Computed values

Compound  System  Method  Remark  ⁶⁹Ga isotropic hyperfine coupling [MHz]  Dipolar hyperfine coupling T(⁶⁹Ga) (A∥ = A_iso + 2T) [MHz]
gallium nitride (GaN)  pair made of Zn substituting for Ga and Fe substituting for Ga (Zn_Ga–Fe_Ga), charge -1, spin 5/2, about Cs symmetry, nucleus: Ga with 4 N at 1.94 to 1.95 Å, 3.19 Å from the atom with the most spin, mean of 2 alike, the higher in isotropic coupling's size of 2 such  r2SCAN on HSE06 geometries  the isotropic part lacks core polarization; in a test radical the isotropic part was over 25% off the all-electron value  7.72  0.94